Simulation summary

OH-terminated amorphous SiO2 (4.1 OH nm⁻²), full inhibitor layer of 3-hexyne (bound by hexyne + H* → C6H11*), 1.45 nm² supercell, coverage of 3.4 molecules/nm² / ωB97M-V//r2SCAN+rVV10 (remark: r2SCAN+rVV10 missed its lab check on layers' densities and losses; one patch of a glass that a learned potential made; the layer with a gap isn't in its best packing; the slab has a lower form; this layer may not form) / reaction energy for returning the most weakly bound molecule to the layer: -1.54 eV